(10-10)-oriented β-Si3N4 with 4.5 NH2 and 4.5 NH surface species per nm², band of the scissor of NH2 bonded to Si (one mode per cell) at the reacting site after the step N-H* + SiMe3(NMe2) → N-SiMe3* + HNMe2, lateral cell size 1.3 nm²
functional: rev-vdW-DF2
remark: such values missed their lab check in r2SCAN+rVV10; the product may have lower forms
harmonic frequency: 1556 cm-1

Si2H6 adsorbed on the Si/Ti termination of Ti5Si3(0001)
functional: optB88-vdW//rev-vdW-DF2
remark: the same calculation in rev-vdW-DF2 missed its lab check; the program warned about an electronic state
surface binding energy of the adsorbate, Eb (negative if bound): -2.42 eV
reaction energy of formation from gaseous SiH4 and gaseous H2: -2.29 eV

boron nitride (BN) (space group F-43m), substitutional Mg on the B site adjacent to a N monovacancy, charge +1, spin 1/2, about C3v symmetry, nucleus: B with 4 N at 1.54 to 1.61 Å, 2.37 Å from the atom with the most spin, mean of 6 alike
functional: DFT-HSE06
¹¹B quadrupolar coupling constant CQ: 0.80 MHz
η: 0.27
N↑ − N↓ in the atom's Voronoi cell: 0.007 electrons
s-projected spin magnetization within the atom's PAW sphere: 0.001 electrons
PAW-sphere p spin population of the atom: 0.005 electrons

fluorinated monoclinic ZrO2(-111), with 18.0 F per nm², ligand transfer F* + SOCl2 → Cl* + SOFCl, which hands Cl to a top Zr atom (originally bonded to 5 F and 3 O), 1.33 nm² cell
functional: ωB97M-V//r2SCAN+rVV10
remark: not checked against measurements; other bonds change too; the ligand ends on another atom; the starting site has a lower form; the surface is metastable, as it has a lower form
energy of reaction between the separated reactants and the separated products: 0.22 eV